Simulation summary

We ran r2SCAN+rVV10 on ordered TiTe₁.₅Se₁.₅ (#6) (remark: doubtful: it includes the strain energy of another functional's geometry) and found that its formation energy per atom is -0.76 eV/atom. When Nb₂WB₆ (#166) is calculated with LDA (remark: doubtful: it includes the strain energy of another functional's geometry), the formation energy per atom is -0.58 eV/atom.